Calculated properties

Q: What does LAK ΔSCF on r2SCAN geometries give for an O atom (neighbours Ga at 1.80 Å (which has 4 O), Ga at 1.95 Å (5 O), In at 2.14 Å (5 O); 2.65 Å from the defect) at interstitial H (charge -1; as H on metal; nearest metals In at 1.9 Å, In at 1.9 Å, In at 2.8 Å, Ga at 3.0 Å and Ga at 3.1 Å) in amorphous multicomponent oxide with In, Ga and Zn cations in a mole ratio of 2:3:1 (remark: not checked against measurements; a learned potential made the glass; usually not the lowest form at this charge; includes a lasting rearrangement of the glass; without the cell's charged background, about 0.2 eV higher per unit of positive charge)?
A: The XPS chemical shift ΔE_b of the O 1s level relative to its mean in the defect-free film is -1.00 eV.

Task: estimate the HSE06 ΔSCF on r2SCAN geometries result for Nb on W's site next to O on Se's site in 2H-WSe2 [P63/mmc] (2H polytype, at the measured lattice, charge -1, atom: O with 2 W at 2.06 Å and 1 Nb at 2.11 Å, part of the defect) (remark: such values missed their lab check).
Answer: O 1s XPS chemical shift vs. O on the Se site (q = 0) -0.67 eV